DFT results

trigonal GaAl₃As₄ [P3m1, trigonal], zinc substituting for aluminum (Zn(Al)) (site 2 of 3), 1 of 12 replaced / PET-OMAD-S (machine-learned potential) / substitution energy 0.87 eV
MgAgSb [I-4c2], Cd substituting for Ag (9-fold site), 1 in 8 / r2SCAN-L (remark: doubtful: it includes the strain energy of another functional's geometry) / substitution energy 0.62 eV
cubic V₆AlSn [Pm3̄, cubic], indium substituting for aluminum (In(Al)), 1 of 4 replaced / PET-OMat-S (machine-learned potential) / substitution energy 0.96 eV
chalcopyrite CdGeAs₂, scandium substituting for cadmium (Sc(Cd)), 1 of 10 replaced / r2SCAN+D3(BJ)-ATM / substitution energy -0.68 eV